Computed values

tetragonal CHN, external pressure of 0.5 GPa by r2SCAN+D3(BJ) → volume 12.1 Å³ per atom
tetragonal LiCdBN2 (#119) by r2SCAN+rVV10 → electron effective mass 0.45 electron masses
rhombohedral SrCrF6 (#166) by rSCAN → computed band gap 0.00 eV
tetragonal Hf4Mn2Ir4NiPtAl4 (#121) by AM05 → density of states within about 0.4 eV of the Fermi level 0.495 states/eV per atom
tetragonal Ag5GaAs (#123) by TPSS → volume 18.4 Å³ per atom
cubic Rb2LiCdF6 (#225) by DFT-r2SCAN → volume 14.8 Å³ per atom
rhombohedral MgTi3Ir4 (#166) by DFT-HSE06 → density of states within about 0.2 eV of the Fermi level 0.822 states/eV per atom
monoclinic In2ZnSiO4 (#12), +1.5% (001) biaxial strain by DFT-r2SCAN → longest distance from In to its first shell of neighbours 2.350 Å, strain normal to the (001) plane -0.898 %
rhombohedral SrLa2RuO6 (#148) by DFT-PBEsol (remark: doubtful: the gap is so narrow that the bands may be inverted) → electron effective mass 2.47 electron masses
tetragonal Ba3AsClBr2 (#123) by DFT-HSE06 → electron effective mass 0.41 electron masses
orthorhombic WCu5 (#38) by DFT-r2SCAN → volume 12.4 Å³ per atom
tetragonal UPS (#129) by DFT-PBEsol → bulk modulus 116 GPa